Computed values

SCAN+rVV10 run on Sc4MgC2S [P-6m2] finished: average DOS within approximately ±0.2 eV of the Fermi level = 0.480 states/eV per atom
MS-PBEl run on lithium rhenium nitride Li5ReN4 [Pmmn], (010)-oriented surface, film thickness 10.0 Å finished: electron affinity = 1.3 eV
DFT-HSE06 run on Zr2Mn2CGe2 [I4/mmm], (100)-oriented surface, film thickness 5.7 Å finished: theoretical band gap = 0.0 eV
DFT-PBEsol run on inverse trirutile Cr2TeO6, (001)-oriented surface, film thickness 18.3 Å finished: surface energy σ = 0.7 J/m²
rev-vdW-DF2 run on intermetallic Ba2PtGa [R3m], (11-20)-oriented surface, film thickness 4.5 Å (remark: doubtful: it includes the strain energy of another functional's geometry) finished: surface energy σ = 0.5 J/m²
DFT (LDA) run on hafnium bismuth antimonide Hf2Bi3Sb3 [Cm] finished: volume = 25 Å^3/atom
PET-OMAD-S (machine-learned potential) run on scandium bismuth oxide ScBiO3 [Pnma], (100)-oriented surface, film thickness 8.8 Å finished: surface energy σ = 0.9 J/m²
DFT-r2SCAN run on intermetallic Pt8Ga [I4/mmm] finished: length of lattice vector a = 8.309 Å, c lattice constant = 3.942 Å, ρ = 19.90 g cm⁻³, average nearest-neighbor distance = 2.728 Å, shortest nearest-neighbor distance = 2.714 Å
r2SCAN+SOC run on vanadium antimonide V5Sb4 [I4/m], W atom occupying a vanadium lattice site (12-fold site), sublattice concentration 1/15 finished: substitution energy = 0.3 eV
BEEF-vdW run on aluminum hafnium zirconium carbide Al4Hf2ZrC6 [R3m] finished: average DOS within approximately ±0.4 eV of the Fermi level = 0.134 states/eV per atom
DFT-r2SCAN run on palladium copper antimonide Pd5Cu2Sb [I4/mmm], (100)-oriented surface, film thickness 8.1 Å finished: average nearest-neighbor distance = 2.592 Å, height difference between the highest and lowest nuclei in the film = 6.069 Å, shortest nearest-neighbor distance = 2.527 Å
DFT-r2SCAN run on lanthanum palladium gallium germanide La3PdGa3Ge2 [P-62m], (10-10)-oriented surface, film thickness 18.8 Å finished: work function φ = 2.5 eV
DFT-PBEsol run on Zn4SeTeS2 [Cm] finished: volume = 22 Å^3/atom
DFT-HSE06 run on Ga7P6As [Cm], S atom occupying a P lattice site (site 4 of 6), sublattice concentration 1/12 (remark: doubtful: it includes the strain energy of another functional's geometry) finished: substitution energy = 0.9 eV
vdW-DF3-opt2 run on SnTeS [P42mc] finished: average DOS within approximately ±0.4 eV of the Fermi level = 0.350 states/eV per atom, enthalpy of mixing ΔH_mix from the P42/nmc end members SnS2 and SnTe2 = 59.64 meV atom⁻¹
r2SCAN+SOC run on intermetallic MgTi2Pt2 [P4/mbm], (100)-oriented surface, film thickness 11.3 Å finished: average DOS within approximately ±0.2 eV of the Fermi level = 0.934 states/eV per atom